Simulation summary

Within PBEsol on rescaled r²SCAN geometries, an isolated [0001] nanowire with a diameter of 1 nm, made of hexagonal tantalum disilicide (TaSi2) (space group No. 180) (36 atoms per unit cell, composition Ta12Si24, T = 300 K, transport along the wire axis) (remark: not checked against measurements; partly reconstructed from the ideal cut) is found to have a ballistic conductance for a Fermi level shift of -0.2 eV of 2.39 G₀, a ballistic conductance for a Fermi level shift of -0.1 eV of 2.20 G₀, a ballistic conductance for a Fermi level shift of +0.1 eV of 2.14 G₀ and a ballistic conductance for a Fermi level shift of +0.2 eV of 3.01 G₀.

Within r²SCAN with half a core hole, an O atom (neighbours Zn at 1.90 Å (which has 4 O), Zn at 1.93 Å (4 O), Zn at 1.98 Å (4 O), Zn at 2.08 Å (4 O)) in amorphous Ga-Zn oxide (Ga:Zn = 1:2) (defect-free, quenched sample 7, rearranged to a lower form, 1 eV broadening, energy scale calibrated to ZnO's measured peak) (remark: not checked against measurements; a learned potential made the glass) is found to have an O K-edge absorption cross section at the 1st of 3 peaks of 1.01 Mb, a σ_abs at O K-edge peak 2 of 3 of 1.07 Mb and an O K-edge XANES peak cross-section (peak 3 of 3) of 0.68 Mb.

Within HSE06-D3(BJ)//r²SCAN+rVV10, the reaction La* + 3 Cl* + 2 HCOOH(g) → La vacancy + LaCl(HCOO)2(g) + 2 HCl(g) at a top La atom (originally bonded to 8 Cl) on LaCl3(10-10) (1.96 nm² cell) (remark: r2SCAN+rVV10 missed its lab check on which materials etch) is found to have a total reaction energy per atom removed of 4.84 eV.

An In atom (bonded to 5 O at 2.07 to 2.24 Å) in amorphous InGaZnO_x (In/Ga/Zn molar ratio 3/2/1) (sample 7, generated by quenching, no defect introduced) was studied in r²SCAN with semicore states (remark: such values missed their lab check, which had only other elements; a learned potential made the glass), where its ¹¹⁵In quadrupolar coupling constant C_Q equals 377 MHz.

Within harmonic transition-state theory on optB88-vdW//rev-vdW-DF2, the reaction Ir(C2H4)2(Cp)* → Ir(C2H4)2* + (Cp)* on Ir(111) precovered with 1.2 (Cp) per nm² (1.61 nm² cell) (remark: the same calculation in rev-vdW-DF2 missed its lab check on clean surfaces' barriers; any barrier to entering the layer is left out; DFT didn't follow the whole path; may be too fast, as any rise to the separated fragments isn't counted) is found to have a log10(reaction probability per collision from the gas) at 300 °C, site blocking by the layer ignored of -5.4.

Sc on Hf's site next to Ta on Hf's site in HfO2 (space group Pca21) (charge -1, spin 1/2, about C1 symmetry, nucleus: Ta with 7 O at 1.98 to 2.33 Å, part of the defect and with the most spin) was studied in DD-PBE0 on HSE06 geometries (remark: transition-metal guests' couplings missed their lab check; the electron may be partly the host's own; the orbital term is left out, and may be large; the isotropic part lacks core polarization), where its anisotropic hf constant b(¹⁸¹Ta) (defined by A∥ = a + 2b) equals -76.3 MHz.

Within TASK, ReCoB (space group Pnma) (remark: not checked against measurements; the lattice has imaginary phonons at 295 K in one or more functionals) is found to have a total Fermi surface area, summed over both spins of 22.8 Å⁻², a Fermi velocity averaged over the Fermi surface of 2.53 ×10⁵ m/s and a density of states at the Fermi level of 0.600 states/(eV atom).

Within PBEsol on rescaled r²SCAN geometries, F bound to the Ti vacancy in tetragonal TiTaN2 (titanium tantalum nitride) (space group No. 141) (F next to 6 N, 2 Ta and 1 Ti, vacancy formation included, F from HF releasing H2, removed Ti referenced to the pure element) (remark: not checked against measurements; the real crystal is probably full of vacancies, unlike this ideal one) is found to have an E_sol (no ZPE) of 5.01 eV and a solution energy E_sol with r²SCAN ZPE of 4.97 eV.

Within rev-vdW-DF2, the process that consumes RhCl(CO)2(g) and 2 Al(CH3)3(g) to deposit RhAl(s) and evolve Al(CH3)2Cl(g), 2 CO(g) and 4 CH3(g) (remark: this method missed its lab check, putting depositions too far uphill) is found to have a reaction energy from total electronic energies of 4.29 eV, a reaction Gibbs energy at 200 °C with all gaseous species at partial pressures of 1 bar of 1.46 eV, a reaction Gibbs energy at 300 °C with all gaseous species at partial pressures of 1 bar of 0.95 eV and a reaction Gibbs energy at 400 °C with all gaseous species at partial pressures of 1 bar of 0.46 eV.

the gas-phase oxidative addition Rh(hfac)(CO)2 + HCl → RhH(hfac)Cl(CO)2 (hfac: hexafluoroacetylacetonate) was studied in ωB97M-V//ωB97X-D3(BJ), where its Eckart κ(T) for the highest transition state at T = 100 °C equals 1.5, its Eckart κ(T) for the highest transition state at T = 200 °C equals 1.3, its Eckart κ(T) for the highest transition state at T = 300 °C equals 1.2 and its Eckart κ(T) for the highest transition state at T = 400 °C equals 1.1.

A neutral In atom on Si's site in adsorbate-free As-terminated Si(001) surface with 2×1 periodicity (surface cell area 2.36 nm²) was studied in r²SCAN+rVV10 (remark: includes a rearrangement of the surface), where its d̄(In–host), third layer, under-row site equals 2.52 angstrom.

Within DD-PBE0 on HSE06 geometries, a F–Ga defect pair (F_O–Ga_Al) in sapphire (aluminium oxide) (charge 0, spin 1/2, about C1 symmetry, nucleus: Ga with 5 O at 1.93 to 2.25 Å, part of the defect and with the most spin) (remark: this charge is never the stable one) is found to have a ⁶⁹Ga quadrupolar coupling constant CQ of 17.5 MHz and a spin-up minus spin-down electron count in the atom's Voronoi cell of 0.484 electrons.

Within binary-encounter-Bethe (BEB) theory on G0W0 levels//ωB97X-D3(BJ), gaseous SiH3Et (name: ethylsilane) (remark: this method missed its lab check) is found to have a peak total electron-impact ionisation cross-section of 10.6 Å².

The mean spectrum of 56 random O atoms in In2O3 (amorphous) (defect-free, 1 eV broadening, energy axis calibrated against the measured ZnO peak) was studied in r²SCAN with half a core hole (remark: such values missed their lab check; a learned potential made the glass), where its O K-edge XANES onset energy at σ = 0.25 Mb equals 531.35 eV, its centroid energy of the O K-edge absorption spectrum between 528 and 548 eV equals 538.35 eV, its O K-edge XAS peak position (1st of 2 peaks) equals 533.5 eV and its O K-edge NEXAFS peak energy (2nd peak out of 2) equals 538.1 eV.

the encounter complex of the gas-phase protolysis Al(N(CH3)2)3 + CH3SH → Al(N(CH3)2)2(CH3S) + HN(CH3)2 (singlet state) was studied in ωB97X-D3(BJ), where its H-N bond distance (bond that forms during the reaction) equals 3.28 angstrom and its bond order (Mayer) of the H–N bond formed on going from reactants to products equals 0.00.

Within LAK on r²SCAN geometries, an O atom (bonded to 1 In, 1 Ga and 1 Zn; 2.72 Å from the defect) at an O vacancy (charge +2; the missing O was bonded to 1 In and 3 Zn; nearest metals Zn at 2.0 Å, Zn at 2.0 Å, In at 2.4 Å, Zn at 2.5 Å and Zn at 2.9 Å) in amorphous InGaZnO_x (In/Ga/Zn molar ratio 1/3/6) (remark: such values missed their lab check; a learned potential made the glass) is found to have a nuclear quadrupole coupling constant C_Q of ¹⁷O of 3.84 MHz.